First-principles data

Task: estimate the r2SCAN meta-GGA result for Li2HgO2 [I4/mmm, #139].
Answer: bulk modulus B 71 GPa

Q: What does r2SCAN+rVV10 give for KMn2SnO6 [Ama2]?
A: The bulk modulus B is 62 GPa.

Task: estimate the r2SCAN meta-GGA result for Hf2Co3NiSi4 [P-4m2] (no spin).
Answer: bulk modulus B 202 GPa

Q: What does r2SCAN meta-GGA give for MnTiO4 [Pmn21, #31]?
A: The bulk modulus B is 240 GPa.

Task: estimate the r2SCAN meta-GGA result for SrRhCuP2 [P4/nmm, #129].
Answer: bulk modulus B 76 GPa

Task: estimate the r2SCAN+rVV10 result for RbNa2Au3Bi2 [R-3m, #166].
Answer: bulk modulus B 27 GPa

Q: What does r2SCAN meta-GGA give for LuHfAs2 [P-4m2, #115]?
A: The bulk modulus B is 71 GPa.

Q: What does r2SCAN meta-GGA give for Pd2ZrGa [Fm-3m, #225]?
A: The bulk modulus B is 160 GPa.

Task: estimate the r2SCAN meta-GGA result for CeFeRuB6 [Imm2, #44].
Answer: bulk modulus B 253 GPa

Task: estimate the DFT (PBE) result for Li5AlS4 [P21/m, #11].
Answer: bulk modulus B 34 GPa

Task: estimate the r2SCAN meta-GGA result for SrAlSn [P-6m2, #187].
Answer: bulk modulus B 41 GPa

Q: What does r2SCAN meta-GGA give for RhPtBi4 [C2/m, #12] (no spin)?
A: The bulk modulus B is 41 GPa.